## an isolated pair of neutral F and S atoms, lowest electronic state found, positive if the S end is positive
scalar-relativistic r2SCAN results
dipole moment (0.1 Å apart): 3.62 D
dipole moment (0.125 Å apart): 3.14 D
dipole moment (0.15 Å apart): 2.65 D
dipole moment (0.2 Å apart): 1.93 D
dipole moment (0.25 Å apart): 1.56 D
dipole moment (0.3 Å apart): 1.42 D

## gaseous Si(CH3)4
ωB97X-D3(BJ) results
dipole moment: 0.00 D